{"formula": "orthorhombic MoO3(100)/cubic CaO(100)", "xc": "r²SCAN+rVV10", "work of separation [J/m²]": 0.561, "shortest distance across [Å]": 2.54, "interface dipole [eV]": 2.56}
{"formula": "face-centered cubic Pt(111)/trigonal CdAs2O6(10-10), fit 2", "xc": "r²SCAN+rVV10 with HSE06 band edges", "remark": "this method failed a lab check: a barrier's change between two metals on one substrate", "electron barrier [eV]": 1.02, "hole barrier [eV]": 3.20}
{"formula": "cubic Ni3Ge(111)/hexagonal WSe2(0001)", "xc": "r²SCAN+rVV10 with HSE06 band edges", "remark": "this method failed a lab check: a barrier's change between two metals on one substrate", "electron barrier [eV]": 0.577, "hole barrier [eV]": 0.839}
{"formula": "rhombohedral AgScO2(01-12)/SiO2(110) (I-42d)", "xc": "r²SCAN+rVV10", "shortest distance across [Å]": 1.66}
{"formula": "vertical PtTe2/MoTeSe heterostructure of monolayers", "xc": "HSE06 with r²SCAN's spin-orbit shift", "calculated lower sheet's gap [eV]": 1.59, "calculated upper sheet's gap [eV]": 0.646}
{"formula": "cubic LiZn(110)/cubic Y2O3(110)", "xc": "r²SCAN+rVV10", "shortest distance across [Å]": 1.81, "interface dipole [eV]": 1.97}
{"formula": "face-centered cubic Pd(100)/trigonal La2O3(0001), fit 3", "xc": "r²SCAN+rVV10 with HSE06 band edges", "remark": "this method failed a lab check: a barrier's change between two metals on one substrate", "electron barrier [eV]": 3.12, "hole barrier [eV]": 2.15}
{"formula": "Pnnm Pd2B(110) on P63/mcm Hf5Si3(10-11)", "xc": "r²SCAN+rVV10", "work of separation [J/m²]": 3.81, "shortest distance across [Å]": 2.43, "contact potential [eV]": 0.748}
{"formula": "tetragonal TiSb2(101)/rhombohedral As(0001)", "xc": "r²SCAN+rVV10", "work of separation [J/m²]": 0.706, "shortest distance across [Å]": 2.71, "contact potential [eV]": -0.0313}
{"formula": "TaFe2Te2 (2L)", "xc": "r²SCAN+rVV10", "remark": "this method failed a lab check: work of separation", "work of separation [J/m²]": 0.370}
{"formula": "I-42m Cu2ZnGeS4(001) on P-43m Cu3TaS4(100)", "xc": "r²SCAN+rVV10 with HSE06 band edges", "valence offset (film less substrate) [eV]": 0.773, "conduction offset (film less substrate) [eV]": -0.413}
{"formula": "emplectite BiCuS2(001)/monoclinic TaON(111) interface", "xc": "r²SCAN+rVV10 with HSE06 band edges", "valence offset (film less substrate) [eV]": 1.30, "conduction offset (film less substrate) [eV]": -0.579}
{"formula": "tetragonal NbPd3(112)/orthorhombic Si2N2O(100)", "xc": "r²SCAN+rVV10", "shortest distance across [Å]": 1.92}
{"formula": "orthorhombic Nb3B4(101)/hexagonal YGa2(11-20)", "xc": "r²SCAN+rVV10", "work of separation [J/m²]": 3.49, "shortest distance across [Å]": 2.23, "contact potential [eV]": -0.353}
{"formula": "cubic Si(100)/tetragonal BiOBr(001), fit 2", "xc": "r²SCAN+rVV10", "work of separation [J/m²]": 0.302, "shortest distance across [Å]": 2.65, "interface dipole [eV]": -0.000356}
{"formula": "cubic OsSi(110)/trigonal SiO2(01-11)", "xc": "r²SCAN+rVV10", "work of separation [J/m²]": 1.41, "shortest distance across [Å]": 1.67, "interface dipole [eV]": 0.530}
{"formula": "Ca2N/1L HfS2", "xc": "r²SCAN+rVV10", "remark": "the sheet didn't stay whole", "unrelaxed work of separation [J/m²]": 2.18, "spacing [Å]": 2.24, "work function of the contact [eV]": 3.59, "change of vacuum level on adding the sheet [eV]": 1.36}
{"formula": "Im-3m V(110) on P63/mmc InSe(0001)", "xc": "r²SCAN+rVV10", "remark": "this method failed a lab check: work of separation", "work of separation [J/m²]": 2.08}
{"formula": "ScTe3 (scandium telluride)", "sg": "P21/m", "xc": "r²SCAN+rVV10", "magnetic moment [μB per atom]": 0.00}
{"formula": "Pm-3m YB6(110) on Amm2 BaTiO3(010)", "xc": "r²SCAN+rVV10", "shortest distance across [Å]": 1.41, "interface dipole [eV]": 1.74}
{"formula": "hexagonal AlN(10-10)/wurtzite-stannite Cu2MgSiS4(010)", "xc": "r²SCAN+rVV10", "work of separation [J/m²]": 0.872, "shortest distance across [Å]": 1.95, "interface dipole [eV]": -0.435}
{"formula": "tetragonal SrGa4(112)/cubic TaN(100)", "xc": "r²SCAN+rVV10", "work of separation [J/m²]": 1.67, "shortest distance across [Å]": 2.62, "contact potential [eV]": 0.810}
{"formula": "vertical LaOCl/WS2 heterostructure of monolayers", "xc": "HSE06 with r²SCAN's spin-orbit shift", "calculated lower sheet's gap [eV]": 2.04, "calculated upper sheet's gap [eV]": 5.90}
{"formula": "cubic CdSe(110)/TiO2(110) (P42/mnm)", "xc": "r²SCAN+rVV10", "work of separation [J/m²]": 0.284, "shortest distance across [Å]": 2.47, "interface dipole [eV]": 0.424}